Crystal  Case  Functional  Remark  Result
the gas-phase dissociation Zn(OtBu)2⁻ → Zn(OtBu) + OtBu⁻  -  ωB97M-V//ωB97X-D3(BJ)  not checked against measurements  dissociation energy at 0 K 2.37 eV
ZnO:S (wurtzite, 4.17% of anion sites substituted)  stress-free, Zn48O46S2 cell  r²SCAN+rVV10  this method missed its lab check  optical permittivity perpendicular to c 4.45; optical permittivity along c 4.56
a-TiO2 (4.1 OH nm⁻²) with adsorbed Mo(CO)5 formed from Mo(CO)6 by release of CO  reaction Mo(CO)5* + H2 → Mo(CO)5(H2) (which leaves the surface), 1.46 nm² cell, gas at 10 Pa  transition-state theory on r²SCAN+rVV10  not checked against measurements; one patch of a glass that a learned potential made  log10 of the net rate per site in s⁻¹, ignoring competing reactions (150 °C) -4.8; log10 of the net rate per site in s⁻¹, ignoring competing reactions (250 °C) -3.2; log10 of the net rate per site in s⁻¹, ignoring competing reactions (350 °C) -2.0; log10 of the net rate per site in s⁻¹, ignoring competing reactions (450 °C) -1.2
a-InGaZnO4  Ga atom (bonded to 4 O; 3.86 Å from the defect) at interstitial H (charge -1; as H on metal; nearest metals Zn at 1.7 Å, In at 1.8 Å, Ga at 2.9 Å, Zn at 3.0 Å and In at 3.2 Å)  LAK on r²SCAN geometries  such values missed their lab check; a learned potential made the glass; usually not the lowest form at this charge; includes a lasting rearrangement of the glass  quadrupole coupling C_Q of ⁷¹Ga -19.4 MHz
anatase-phase TiO2 with 1 Ti replaced by La and 1 O replaced by F in a cell of 16 formula units  lowest arrangement found, stress-free, space group Pm, the ideal anatase cell's axes a ≤ b  DFT (LDA)  the same calculation in PBEsol on the r2SCAN+rVV10 structure missed its lab check  optical permittivity along a 6.50; optical permittivity along b 6.25; optical permittivity along c 5.88
breakup of surface-bound SiHBr into surface-bound SiBr and H fragments on (021)-oriented, Si-terminated C49 TiSi2 (crystal axes chosen so that a < c < b)  -  rev-vdW-DF2  this method missed its lab check  activation barrier from the adsorbed reactant 0.24 eV
amorphous In-Ga-Zn oxide (In:Ga:Zn = 1:4:1)  Ga atom (bonded to 4 O; 3.48 Å from the defect) at interstitial H (charge +1; as a hydroxyl; nearest metals In at 2.4 Å, Ga at 2.5 Å, Ga at 2.6 Å, Ga at 2.8 Å and Ga at 3.0 Å)  DFT (r2SCAN)  not checked against measurements; a learned potential made the glass; without the cell's charged background, about 0.2 eV higher per unit of positive charge; with the core hole its sign may differ  initial-state Ga 1s binding-energy shift (relative to its element's mean in the defect-free film) 0.11 eV; initial-state Ga 1s binding-energy shift (relative to the same atom without the defect) 0.09 eV
clean TiN(100)  MoCl5 adsorbed on a full inhibitor layer of trimethoxy(phenyl)silane (bound by SiPh(OMe)3 → SiC8H11O2* + CH3O*; 1.1 per nm²), less one molecule per cell,, 1.78 nm² cell, gas at 10 Pa  transition-state theory on optB88-vdW//r²SCAN+rVV10  not checked against measurements; with estimated vibrations  log10 of the equilibrium fractional coverage by the intact molecule, ignoring reactions (400 °C) 0.0
dissociation of adsorbed SiSiSi into adsorbed Si2 and Si on Ru(0001)  -  r²SCAN+rVV10//rev-vdW-DF2  not checked against measurements; an adsorbate's atoms are at most weakly bonded to each other  reaction energy (each species adsorbed separately) -0.10 eV
dissociation of adsorbed CH3CH2OH into adsorbed CH3CH2O and H on W(110)  -  harmonic transition-state theory on rev-vdW-DF2  this method missed its lab check on barriers  log10 of the forward rate constant in s⁻¹ (200 °C) 10.9; log10 of the forward rate constant in s⁻¹ (300 °C) 11.2; log10 of the forward rate constant in s⁻¹ (400 °C) 11.4; log10 of the backward rate constant in s⁻¹ (300 °C, per site at unit coverages) -2.2; log10 of the reaction probability per collision from the gas (300 °C) 0.0
the gas-phase reaction Sn(tBu)4 → Sn(tBu)3 + tBu  -  a collision-limit estimate on PBE0-D3(BJ)  not checked against measurements  log10 of an upper bound on the high-pressure rate constant in s⁻¹ (200 °C) -2.7; log10 of an upper bound on the high-pressure rate constant in s⁻¹ (300 °C) 1.5; log10 of an upper bound on the high-pressure rate constant in s⁻¹ (400 °C) 4.5
amorphous Si3N4 with surface densities of 4.3 NH2 and 4.3 NH per nm²  reaction [C8H17O3P]H* + RuO4 → [C8H17O3P]ORuO2(OH)* at a full inhibitor layer of octylphosphonic acid (bound by OctPO3H2 + NH2* → PC8H18O3* + NH3; 4.3 per nm²), less one molecule per cell,, 1.16 nm² cell  optB88-vdW//r²SCAN+rVV10  not checked against measurements; its edge-sharing tetrahedra may be unusually reactive; one patch of a glass that a learned potential made; the reference layer relaxed to a lower form; the slab has a lower form  reaction energy (from the separated reactants to the adsorbed products) -1.04 eV